Computed values

## FeIr2 (P21/m), neutral H interstitial, 24-atom cell, Ir-rich
r²SCAN results
remark: doubtful: it includes the strain energy of another functional's geometry
E_form: 0.85 eV